Within HSE06, TaTi7N4 (P3m1) is found to have a N(E) within ~0.4 eV of E$_F$ of 0.482 states/eV per atom.
Within BEEF-vdW, IrO$_6$Sr$_2$Zr (C2/m) is found to have a calculated E$_{gap}$ of 0.0 eV.